Q: What does TASK give for P on Ge's site near the interface of pseudomorphic Si0.5Ge0.5 on Si(001) (3.5 Å into the Si0.5Ge0.5 from interface 1) (remark: one site in one model; shallow levels aren't counted)?
A: The stable charge state across the Si0.5Ge0.5 band gap is 1 e.

Task: estimate the TASK result for the O interstitial at the SiO2/Si0.5Ge0.5(001) interface (Si0.5Ge0.5 strained to Si) (8.6 Å into the Si0.5Ge0.5 from interface 1, bonded to 2 Si at charge 0) (remark: one site in one model; shallow levels aren't counted).
Answer: stable charge state across the Si0.5Ge0.5 band gap 0.00 e